Q: What does HSE06 on r2SCAN geometries give for an O atom (bonded to 3 In at 2.09 to 2.22 Å) in amorphous indium gallium zinc oxide with an atomic ratio of In:Ga:Zn = 2:1:1 (defect-free, melt-quenched sample 5) (remark: such values missed their lab check; a learned potential made the glass)?
A: The quadrupole coupling C_Q of ¹⁷O is 4.00 MHz.

Q: What does r2SCAN+rVV10//rev-vdW-DF2 give for the loss of one H atom from adsorbed CH2ICHO to the Ru(0001) surface, leaving CH2ICO* and H* (remark: the same calculation in rev-vdW-DF2 missed its lab check; a reactant or product has no intact minimum; further bonds break past the saddle)?
A: The activation barrier from the adsorbed reactant is 0.12 eV and the energy of the transition state relative to the gas-phase reactant is -2.36 eV.

Task: estimate the r2SCAN+rVV10 result for wurtzite AlN with B on 4.17% of the cation sites ((0001) film at +2% biaxial strain, one quasi-random Al46B2N48 cell, single domain).
Answer: clamped-ion piezoelectric constant e33 -0.33 C/m², internal-strain part of the piezoelectric constant e33 2.23 C/m² and clamped-ion elastic constant C33 445 GPa

Q: What does DD-r2SCAN give for As on O's site in monoclinic HfO2 in P21/c (on the O site with 4 Hf neighbours at a mean 2.20 Å, net spin 0 μB at charge +5 and 1 μB at charge +4, in a metastable form at charge +5) (remark: it has rearranged away from the named sites; one charge is never the lowest (negative U); an unsure charge correction; the host also self-traps holes; such barriers missed their lab check, and real ones can be far lower)?
A: The classical capture barrier from the configuration-coordinate curves (hole capture at charge +4) is 0.03 eV and the Marcus capture barrier (hole capture at charge +4) is 0.02 eV.

Q: What does LDA give for polar orthorhombic ZrO2 containing Sn on 3.12% of cation sites and uncompensated V_O on 1.56% of O sites (fully relaxed, one Zr31SnO63 special quasirandom structure (SQS), single-domain, x_1 along the long axis and x_3 along P, with P referenced to fluorite) (remark: not checked against measurements)?
A: The elastic constant C11 is 382 GPa, the elastic constant C22 is 366 GPa, the elastic constant C33 is 357 GPa, the elastic constant C23 is 123 GPa, the elastic constant C13 is 118 GPa and the elastic constant C12 is 152 GPa.

Q: What does r2SCAN+rVV10 give for rutile TiO2 with 1 Ge for Ti in 8 formula units ((001) film at +2% biaxial strain, space group P-1) (remark: not checked against measurements)?
A: The strain energy relative to the stress-free cell is 27.3 meV per formula unit and the mean in-plane stress (positive if tensile) is 6.6 GPa.

Q: What does rev-vdW-DF2 give for a parallel-aligned WSe2 bilayer undergoing in-plane interlayer translation from AbA BcB to AbA CaC registry (at 8 GPa vertical pressure, sites listed from the bottom up, capitals for anions) (remark: not checked against measurements; sensitive to the choice of valence shells)?
A: The energy of a shear domain wall (Frenkel-Kontorova model) is 1.880 eV/nm, the energy of a tensile domain wall (Frenkel-Kontorova model) is 2.938 eV/nm and the width of a tensile domain wall (Frenkel-Kontorova model) is 3.19 nm.

Task: estimate the r2SCAN-D4//ωB97X-D3(BJ) result for the gas-phase dissociative ionization e⁻ + SiFCl2Br → SiCl2Br + F⁺ + 2 e⁻ (remark: not checked against measurements).
Answer: thermochemical threshold energy at 0 K 23.88 eV